First-principles data

When the HgInPSe(11-20) surface (space group R3m, #160) (10.5 Å thin film) is calculated with BEEF-vdW (remark: doubtful: it includes the strain energy of another functional's geometry), the surface formation energy is 0.38 J m⁻². When the (1 1 0) surface of niobium telluride Nb₂Te (space group C2/m, #12) (10.2 Å thin film) is calculated with DFT (r2SCAN), the surface formation energy is 1.30 J m⁻².